Computed values

CCSD(T)//PBE0-D3(BJ) predicts that the gas-phase reaction TiEt4 + NH3 → TiEt3(NH2) + C2H6 (remark: not checked against measurements) has a reaction enthalpy at 298 K of -117.9 kJ mol⁻¹.
ωB97M-V//ωB97X-D3(BJ) gives the vapor-phase conversion of Hf(CH3O)4 and AlH3 into HfH(CH3O)3 and AlH2(CH3O) by exchange of ligands (remark: not checked against measurements) an enthalpy of reaction at 298 K of 19.6 kJ mol⁻¹, a reaction Gibbs energy Δ_rG at 100 °C and 1 bar of 8.8 kJ mol⁻¹, a reaction Gibbs energy Δ_rG at 200 °C and 1 bar of 4.4 kJ mol⁻¹, a reaction Gibbs energy Δ_rG at 300 °C and 1 bar of -0.3 kJ mol⁻¹ and a reaction Gibbs energy Δ_rG at 400 °C and 1 bar of -5.2 kJ mol⁻¹.
r2SCAN-D4//PBE0-D3(BJ) gives the gas-phase reaction CH4 → CH3 + H a reaction enthalpy at 298 K of 419.3 kJ mol⁻¹.
ωB97M-V//PBE0-D3(BJ) predicts that the gas-phase reaction Nb(CH3O)5 → Nb(CH3O)3(HCHO) + CH3OH (remark: not checked against measurements) has a reaction enthalpy at 298 K of 155.7 kJ mol⁻¹.
CCSD(T)//ωB97X-D3(BJ) gives the bimolecular gas-phase abstraction step Cl + SiH4 → SiH3 + HCl an enthalpy of reaction at 298 K of -43.9 kJ mol⁻¹.
PBE0-D3(BJ) gives the gas-phase reaction Si(CH3)3(N(CH3)2) → Si(CH3)(N(CH3)2) + C2H6 (remark: not checked against measurements) a reaction enthalpy at 298 K of 206.2 kJ mol⁻¹ and an entropy of reaction at 298 K and 1 bar of 142 J/(mol K).
r2SCAN+rVV10//PBE0-D3(BJ) predicts that the gas-phase reaction CH2C(NH2)NH2 → CH2CNH + NH3 (remark: not checked against measurements) has a reaction enthalpy at 298 K of 98.9 kJ mol⁻¹.
r2SCAN-D4//PBE0-D3(BJ) predicts that the gas-phase reaction Al(CH3CH(CH2)CH3)2F → Al(CH3CH(CH2)CH3)(CH3CHCH2)F + CH3 (remark: not checked against measurements) has a reaction enthalpy at 298 K of 286.8 kJ mol⁻¹.